Calculated properties

compound & symmetry & case & theory & remark & result \\
\hline
Ir2ZnGa & P4/mmm & (110) surface, 12.7 Å thick film & TM & doubtful & electronic DOS in a window of about ±0.2 eV centered on the Fermi energy 0.567 states/eV per atom \\
Si2Te & Cmcm & sheet, 1 layer & r2SCAN+rVV10 & - & electronic DOS in a window of about ±0.2 eV centered on the Fermi energy 0.069 states/eV per atom \\
Mo2Ni & I4/mcm & (101) surface, 7.4 Å thick film & DFT (LDA) & - & electronic DOS in a window of about ±0.2 eV centered on the Fermi energy 1.145 states/eV per atom \\
V2WRh & P4/mmm & (110) surface, 8.6 Å thick film & DFT-HSE06 & - & electronic DOS in a window of about ±0.2 eV centered on the Fermi energy 0.632 states/eV per atom \\
Po & R-3m & (0001) surface, 12.6 Å film & HSE12 & doubtful & electronic DOS in a window of about ±0.2 eV centered on the Fermi energy 0.648 states/eV per atom \\
HfZrCS & R3m & - & HISS & - & electronic DOS in a window of about ±0.2 eV centered on the Fermi energy 0.076 states/eV per atom \\
WIrCo2 & Cmcm & (010) surface, 8.9 Å film & optB88-vdW & - & electronic DOS in a window of about ±0.2 eV centered on the Fermi energy 1.149 states/eV per atom; spin polarization near the Fermi level -5.23 %; largest atomic spin magnetic moment 0.615 μB \\
CaPt2GaSi & P4/nmm & - & HSE12s & - & electronic DOS in a window of about ±0.2 eV centered on the Fermi energy 0.453 states/eV per atom \\
LaAg3Al & I4mm & (100) surface, 4.3 Å thick film & r2SCAN+SOC & doubtful & electronic DOS in a window of about ±0.2 eV centered on the Fermi energy 0.773 states/eV per atom \\
RhPt & - & (10-11) film, about 9 Å thick ({533} on the underlying cubic axes), with Co for the outermost Pt & DFT-r2SCAN & - & electronic DOS in a window of about ±0.2 eV centered on the Fermi energy 1.274 states/eV per atom; spin polarization near the Fermi level -4.19 %; largest atomic spin magnetic moment 2.300 μB \\
TiPtGe2 & Pmc2_1 & (010) surface, 19.3 Å thick film & DFT-r2SCAN & - & electronic DOS in a window of about ±0.2 eV centered on the Fermi energy 0.551 states/eV per atom \\
Ta3WRu2 & - & (101) film, about 9 Å thick ({310} on the underlying cubic axes) & DFT-HSE06 & - & electronic DOS in a window of about ±0.2 eV centered on the Fermi energy 0.524 states/eV per atom \\
Pu2Ni2Sn & P4/mbm & - & LDA+SOC & not the ground state & electronic DOS in a window of about ±0.2 eV centered on the Fermi energy 2.708 states/eV per atom; largest atomic spin magnetic moment 4.263 μB; max. abs. orbital moment on a single atom 2.535 μB \\
ScZn2 & P6/mmm & (11-20) surface, 10.7 Å film & DFT-HSE06 & - & electronic DOS in a window of about ±0.2 eV centered on the Fermi energy 0.675 states/eV per atom \\
Hf4ZrC2N3 & C2/m & - & DFT-r2SCAN & - & electronic DOS in a window of about ±0.2 eV centered on the Fermi energy 0.224 states/eV per atom \\
Ta2Mo5 & R-3m & (10-11) surface, 11.4 Å thick film & MGGAC & - & electronic DOS in a window of about ±0.2 eV centered on the Fermi energy 0.711 states/eV per atom \\